Simulation summary

According to r2SCAN, HfCu4In (space group R-3m) has a cell volume per atom of 15 Å^3/atom.

At the r2SCAN+rVV10 level, ZrNa2S3 (space group C2/m, No. 12) shows a cell volume per atom of 21 Å^3/atom.